compound	space group	method	effective magnetic moment of the free f ion at 300 K [μB]
YbLiSi2O6	C2/c, monoclinic	the free ion's multiplets	4.5
SmTlTe2	R-3m, rhombohedral	the free ion's multiplets	1.6